DFT results

| Crystal | Space group | Case | Theory | Remark | Result |
|---|---|---|---|---|---|
| Cu1 Zn4 | I4/mmm | - | HSE | - | lowest optical phonon at the zone centre (negative if imaginary) 68.70 cm⁻¹ |
| Cd4S3Te | Cm | - | GGA-PBEsol | - | mean electron effective mass 0.09 electron masses |
| Ag1 Cu1 In2 Se4 | I$\bar{4}$ | +4.5% [001]/[100] shear strain | GGA-PBEsol | - | energy relative to the unstrained cell 4.043 meV/atom; shear stress 1.137 GPa |
| C1 N1 Ru1 Ti1 | Pmm2 | - | HSE | doubtful: it includes the strain energy of another functional's geometry | formation energy -0.15 eV per atom |
| Hf3 S4 Te2 | C2/m | biaxially strained by +2% in the (100) plane, cell otherwise fixed | HSE06+D3(BJ) | - | calculated band gap 0.00 eV |
| Ga2Al2Te5Se | Cm | - | HSE06+D3(BJ) | - | calculated band gap 1.17 eV |
| Al2 N2 Nb1 Ti3 | P3m1 | - | HISS+SOC | - | calculated band gap 0.00 eV |
| Pb2 Rb2 Se4 Sr1 | C2/m | - | GGA-PBEsol | doubtful | static dielectric constant 13.1 |
| AlIn3N4 | P-43m | - | MACE-MPA-0 (machine-learned potential) | - | lowest optical phonon at the zone centre (negative if imaginary) 115.2 cm⁻¹ |
| Rh10 Sc1 Zr1 | C2/m | -2.25% [100] uniaxial strain | GGA-PBEsol | without LO-TO splitting | highest zone-center phonon frequency 259 cm⁻¹ |
| PbSn2S2Se | Cmc21 | - | PET-MAD-S 1.6 (machine-learned potential) | - | lowest optical phonon at the zone centre (negative if imaginary) 18.12 cm⁻¹ |
| Ti3TaNb2Mn3Ru3 | Cmm2 | - | LDA | - | density of states within about 0.4 eV of the Fermi level 0.407 states/eV per atom |
| TiAu2 | I4/mmm | - | MS1 | - | density of states within about 0.2 eV of the Fermi level 0.433 states/eV per atom; mean Fermi velocity 3.198 10⁵ m/s; spin polarisation near the Fermi level 47.22 %; largest spin moment on one atom 0.378 μB |
| Al2 Mg5 Ti1 | C222 | - | GGA-PBEsol | without LO-TO splitting | highest zone-center phonon frequency 299 cm⁻¹ |
| Ga3 In1 P3 Sb1 | R3m | biaxially strained by +1% in the (0001) plane, cell otherwise fixed | r²SCAN | - | lowest optical phonon at the zone centre (negative if imaginary) 46.14 cm⁻¹ |
| Na2 Sc2 Se1 Te3 | C2 | at the lattice parameters of Na$_{2}$Ga$_{2}$SeTe$_{3}$ | GGA-PBEsol | - | lowest optical phonon at the zone centre (negative if imaginary) 24.09 cm⁻¹; mean electronic relative permittivity 6.136; long-wavelength refractive index (mean over directions) 2.477 |
| Ag1 Ga1 Pd1 Pt1 | I4/mmm | (001) biaxial strain, ε = -1% | HSE | - | density of states within about 0.2 eV of the Fermi level 0.211 states/eV per atom; energy relative to the unstrained cell 1.425 meV/atom; mean in-plane stress, positive in tension -1.311 GPa |
| Cd1 K2 S4 Sn1 | I$\bar{4}$2m | 4.5 GPa | r²SCAN | without LO-TO splitting | highest zone-center phonon frequency 373 cm⁻¹ |
| Ag3 In1 Sr2 | Cm | - | PET-MAD-S 1.6 (machine-learned potential) | - | volume 26.6 Å³ per atom |
| Ag3 Al1 | P6$_{3}$/mmc | - | r²SCAN | - | formation energy -0.03 eV per atom |
| Ge1 Si3 | P$\bar{4}$m2 | 3 GPa | GW (G0W0@PBE) | - | calculated band gap 0.74 eV |
| Mn3 Si1 | P6$_{3}$/mmc | at the lattice parameters of Mn$_{3}$Ge | SevenNet-0 (machine-learned potential) | without LO-TO splitting | highest zone-center phonon frequency 274 cm⁻¹ |
| KAlS2 | P-4m2 | - | GGA-PBEsol | - | calculated band gap 1.91 eV |
| Nb1 W3 | Ama2 | - | PBEsol+DMFT | - | largest lasting moment of a d shell in the paramagnet 0.076 μB; largest instantaneous moment of a d shell 1.703 μB; mass enhancement of the quasiparticles 1.020 |